Computed values

Formula  System  Functional  Remark  Result
vacancy on the Ga site near the interface of SiO2 and GaN (1-100)  1.5 Å deep in GaN, measured from interface 2, 4-fold coordinated by N  TASK  one site in one model; not converged with the cell's size; the same calculation in HSE06 missed its lab check  effective Hubbard correlation energy U of the defect at charge -2 0.96 eV
W on Hf's site near the interface of monoclinic HfO2(001) on amorphous SiO2  1.1 Å into the monoclinic HfO2 from interface 2, at a site bonded to 7 O  HISS  one site in one model; the same calculation in HSE06 missed its lab check  effective Hubbard correlation energy U of the defect at charge +1 0.80 eV; effective Hubbard correlation energy U of the defect at charge 0 1.54 eV
a Si vacancy near the interface of SiO2 on 4H-SiC(1-100)  2.1 Å into the 4H-SiC from interface 2, at a site bonded to 4 C  HSE06 hybrid DFT  one site in one model; this method missed its lab check  effective Hubbard correlation energy U of the defect at charge -2 0.52 eV
O vacancy near the interface of m-ZrO2(001) on a-SiO2  site bonded to 3 Zr atoms, 1.8 Å on the monoclinic ZrO2 side of interface 2  HISS  one site in one model; not converged with the cell's size; the same calculation in HSE06 missed its lab check  effective Hubbard correlation energy U of the defect at charge +1 0.06 eV
N replacing O near the interface of an amorphous Al2O3 layer on amorphous InGaZn4O7  d = 6.4 Å from interface 1 into a-InGaZn4O7, first shell 1 Ga / 1 In / 2 Zn  r2SCAN meta-GGA  one site in one model; a nearby site is lower; a lower state of another sort isn't counted; includes a wider rearrangement of the stack; not converged with the cell's size; the same calculation in HSE06 missed its lab check  effective Hubbard correlation energy U of the defect at charge +4 -0.58 eV
Si replacing Hf near the interface of an amorphous HfO2 layer on amorphous In3GaZn2O8  0.2 Å from interface 1 in a-In3GaZn2O8, coordinated by 6 O  HSE06 hybrid DFT  one site in one model; includes a wider rearrangement of the stack; involves a charge at which the stack's own anions bond to each other; not converged with the cell's size; this method missed its lab check  effective Hubbard correlation energy U of the defect at charge +1 -1.13 eV
vacancy on the Ga site near the interface of HfO2 and GaN (0001)  d = 6.1 Å from interface 1 into GaN, (0001) Ga-face of GaN abutting HfO2, NN: 4 N  HSE06 hybrid DFT  one site in one model; a broken-symmetry spin state; this method missed its lab check  effective Hubbard correlation energy U of the defect at charge 0 0.68 eV
In-vacancy defect near the interface of pseudomorphically strained In0.5Ga0.5As on InP(001)  InP side of interface 1, d = 0.8 Å, NN = 2 As + 2 P  TASK  one site in one model; the defect moves or rebonds away from this site; not converged with the cell's size; a broken-symmetry spin state; the same calculation in HSE06 missed its lab check  effective Hubbard correlation energy U of the defect at charge 0 -0.38 eV
interstitial oxygen in amorphous gallium zinc oxide (Ga:Zn = 1:2)  at a site where it rests at charge 0 as a peroxide ion, with O bonded to Ga at 1.97 Å, Zn at 2.29 Å, and O bonded to Zn at 2.05 Å, Ga at 2.11 Å, Zn at 2.21 Å  HSE06 hybrid DFT  a learned potential made the glass; not checked against measurements, and a related check on crystals missed; a single hole may be bound too weakly; one site in one model  effective correlation energy U_eff -1.19 eV
one N atom replacing one O atom in amorphous In-Ga-Zn oxide (In:Ga:Zn atomic ratio 2:3:1)  6-site average, replaced O surrounded by 1 In and 2 Ga  HSE06 hybrid DFT  a learned potential made the glass; not checked against measurements, and a related check on crystals missed; a single hole may be bound too weakly  effective correlation energy U_eff -0.05 eV
H interstitial near the interface of pseudomorphic Al0.25Ga0.75As with GaAs(001)  5.7 Å into GaAs from interface 1, bonded to 1 As + 1 Ga at charge +1 and to 1 Ga at charge -1  HSE06 hybrid DFT  one site in one model; its depth differs with its charge; this method missed its lab check  effective Hubbard correlation energy U of the defect at charge 0 -0.87 eV
a Ge vacancy near the interface of pseudomorphic Si on Si0.75Ge0.25(001)  2.1 Å into the Si0.75Ge0.25 from interface 1, at a site bonded to 4 Si  HISS  one site in one model; a nearby site is lower; a lower state of another sort isn't counted; the same calculation in HSE06 missed its lab check  effective Hubbard correlation energy U of the defect at charge +1 0.39 eV; effective Hubbard correlation energy U of the defect at charge 0 0.29 eV; effective Hubbard correlation energy U of the defect at charge -1 0.37 eV
near-interface N vacancy in Si2N2O/Si(001)  4.3 Å from interface 1 in a-Si2N2O, coordinated by 3 Si  r2SCAN meta-GGA  one site in one model; the same calculation in HSE06 missed its lab check  effective Hubbard correlation energy U of the defect at charge 0 0.83 eV
Al-vacancy defect near the interface of pseudomorphically strained Al0.5Ga0.5N on GaN(0001)  6.0 Å into the Al0.5Ga0.5N from interface 2, the N-face (000-1) of GaN against Al0.5Ga0.5N, site bonded to 4 N  r2SCAN meta-GGA  one site in one model; the defect moves or rebonds away from this site; not converged with the cell's size; a broken-symmetry spin state; the same calculation in HSE06 missed its lab check  effective Hubbard correlation energy U of the defect at charge +2 -0.64 eV
V_Al near the SiO2/Al0.25Ga0.75N interface on the polar faces of Al0.25Ga0.75N  3.9 Å deep in Al0.25Ga0.75N from interface 2, the N-polar (000-1) face of Al0.25Ga0.75N in contact with SiO2, 4-fold N coordinated  HISS  one site in one model; a broken-symmetry spin state; the same calculation in HSE06 missed its lab check  effective Hubbard correlation energy U of the defect at charge 0 0.87 eV
a Ga vacancy near the interface of Al2O3 on Ga-terminated GaAs(001)  3.2 Å into the GaAs from interface 1, the upper cation-terminated (001) face of GaAs against Al2O3, at a site bonded to 4 As  r2SCAN meta-GGA  one site in one model; includes a wider rearrangement of the stack; the defect moves or rebonds away from this site; not converged with the cell's size; the same calculation in HSE06 missed its lab check  effective Hubbard correlation energy U of the defect at charge +2 -0.15 eV; effective Hubbard correlation energy U of the defect at charge +1 0.95 eV; effective Hubbard correlation energy U of the defect at charge 0 -0.19 eV